{"formula": "Ga₃Pd₁₂Cr", "sg": "P4/mmm, No. 123", "xc": "r2SCAN", "magnetic moment [μ_B/atom]": 0.00}
{"formula": "cubic cesium lead bromide", "sg": "Pm3̄m, No. 221", "xc": "r2SCAN+rVV10", "formation energy from the elements [eV per atom]": -1.46}
{"formula": "Ba₁₂InC₁₈H₄", "sg": "C2/m, No. 12", "xc": "r2SCAN+rVV10", "plasma frequency [eV]": 0.30, "Fermi-surface rms average of vF [×10⁵ m/s]": 0.73, "product of resistivity and mean free path [×10⁻¹⁶ Ω m²]": 449, "ωp,min [eV]": 0.04, "plasma frequency along the direction where it is highest [eV]": 0.50, "ρ0λ along the best axis [×10⁻¹⁶ Ω m²]": 169}
{"formula": "InAuTiMg", "sg": "P4mm, No. 99", "xc": "r2SCAN", "density of states at the Fermi level with spin-orbit coupling [per eV per atom]": 0.37}
{"formula": "Cu6Au2Ge", "sg": "P2/m", "xc": "r2SCAN", "Cu 3d orbital occupancy per atom": 9.8, "occupied Cu 3d band center relative to the Fermi level [eV]": -2.89, "Au 5d orbital occupancy per atom": 9.7, "occupied Au 5d band center relative to the Fermi level [eV]": -4.96, "Ge 4s orbital occupancy per atom": 1.6, "occupied Ge 4s band center relative to the Fermi level [eV]": -8.92}
{"formula": "GaRhNi₂", "sg": "P4/mmm, No. 123", "xc": "r2SCAN", "reflectance (λ = 450 nm) [%]": 58, "reflectance (λ = 550 nm) [%]": 60, "reflectance (λ = 633 nm) [%]": 57, "reflectance (λ = 650 nm) [%]": 57}
{"formula": "Y2TiPt9", "sg": "P4/mmm", "xc": "r2SCAN", "imaginary part of the dielectric constant due to interband transitions at 0.5 eV": 21, "imaginary part of the dielectric constant due to interband transitions at 0.75 eV": 16, "imaginary part of the dielectric constant due to interband transitions at 1 eV": 22, "imaginary part of the dielectric constant due to interband transitions at 1.25 eV": 31, "imaginary part of the dielectric constant due to interband transitions at 1.5 eV": 30, "imaginary part of the dielectric constant due to interband transitions at 2 eV": 34}
{"formula": "RhPSe", "sg": "P2₁3, No. 198", "xc": "r2SCAN + spin-orbit coupling", "r2SCAN+SOC band gap [eV]": 1.34}